[r2SCAN+U] monoclinic Li2NiHfO4 (P2/c): shear elastic modulus = 78 GPa, E = 194 GPa
[r2SCAN] SrScHf4Pt4Cu2Sn5Sb (P3m1): V/N = 21.9 Å³/atom
[Boltzmann equation in r2SCAN+rVV10] cubic BaCeAs2 (Fd-3m), temperature: 300: mean κ_lat at room temperature obtained by solving the phonon Boltzmann equation with r2SCAN force constants = 6.91 W/m-K, lowest directional κL at room temperature (r2SCAN, phonon BTE) = 6.91 W/m-K, κL anisotropy (max/min) at room temperature from the r²SCAN phonon BTE = 1.00, r2SCAN BTE mode-averaged phonon linewidth normalized by frequency at room temperature = 0.67 %, fractional contribution of intermode tunnelling to κph at room temperature from the phonon Boltzmann equation in r2SCAN = 4.93 %
[HSE06] Cd4SbP3 (Pc): theoretical electronic band gap = 0.87 eV
[r2SCAN] monoclinic Mg2InO2(BO3) (P2/m), temperature: 300: r2SCAN-BTE phonon thermal conductivity at room temperature, maximised over all directions = 13.67 W/m-K, κL (avg., isotopically pure, 300 K, r2SCAN-BTE) = 9.81 W/m-K, r2SCAN BTE 4ph share of heat-carrying phonon scattering at room temperature = 9.0 %, mean free path above which phonons carry half of the heat at room temperature (Boltzmann transport, r²SCAN) = 25.7 nm, κL along a at room temperature (BTE, r2SCAN) = 4.86 W/m-K, b-axis κl at room temperature obtained by solving the BTE with the r²SCAN functional = 13.67 W/m-K
[r2SCAN] trigonal CaSc4B4ON2 (P-3m1): total magnetic moment per atom = 0.00 Bohr magnetons per atom
[r2SCAN] MgRu2Ir3 (P-6m2): total magnetic moment per atom = 0.00 Bohr magnetons per atom
[HSE06] tetragonal MgMnTeO6 (P4_2nm): theoretical electronic band gap = 2.12 eV